Task: estimate the HSE06+BSE result for ScCuSe₂ (11-20) (space group P3m1) (3.9 Å thick).
Answer: ground-state direct-exciton binding energy 1.108 eV and lowest optically allowed excitonic transition energy 1.561 eV

Task: estimate the rev-vdW-DF2 result for Sn₃SiAs₄S₄ (space group P1).
Answer: ΔE_f -0.22 eV atom⁻¹

Q: What does rVV10 give for a 2D slab of FePd₂O₆ (space group P-31m) (2 monolayers) (remark: doubtful)?
A: The cleaving energy is 0.51 J/m^2.

Q: What does HSE give for Nb at the Hf position in Cs₂Ag₂HfSe₄ (space group C222) (substitution level 1/4)?
A: The theoretical largest energy gap near the Fermi level is 1.365 eV, the theoretical energy gap between occupied and unoccupied states is 1.255 eV, the total magnetization of the cell is 1 μ_B and the max. atomic spin moment m_s is 0.720 μ_B.

Task: estimate the r²SCAN+D3(BJ) result for InAlGaSe₃ (space group Cm).
Answer: m_h* (harmonic average over directions) 1.896 m₀ and mixing energy relative to InGa₂Se₃ and InAl₂Se₃ in the C2/m structure -4.654 meV per atom

Q: What does r²SCAN give for ScZrNi2 (space group Fm-3m)?
A: The density of states N(E) averaged over approximately E_F ± 0.2 eV is 0.805 states/eV per atom and the ⟨v_F⟩ is 4.139 10⁵ m/s.

Task: estimate the r²SCAN+D3(BJ) result for TiNbPdZn (110) (space group P4mm) (4.0 Å thick) (remark: doubtful).
Answer: density of states N(E) averaged over approximately E_F ± 0.2 eV 0.896 states/eV per atom

Q: What does HSE give for the (100) surface of Tl5Br4I (space group C2/m) (20.3 Å film)?
A: The theoretical electronic band gap is 3.03 eV.